First-principles data

Crystal; Space group; Theory; Surface energy [J/m²]
rhombohedral InCu₃O₆(022̄1) surface; R3̄, no. 148; r2SCAN; 0.34
orthorhombic CuPd₃La₄(112) surface; Pmm2, no. 25; LDA; 1.07